formula & symmetry & theory & E_form [eV/atom] \\
\hline
orthorhombic ordered In0.25Ga0.25Al0.5Sb & Pmm2 & GGA-PBEsol & -0.10 \\